crystal	theory	Mo-C distance in the transition state (breaking bond) [Å]	magnitude of the transition state's imaginary frequency (rigid slab) [cm-1]	net Bader charge on the adsorbate in the transition state [e]	zero-point correction to the forward barrier [eV]
reaction MoO(Cp)* → MoO* + (Cp)* on Mo(110)	rev-vdW-DF2	2.68	71	-1.63	-0.05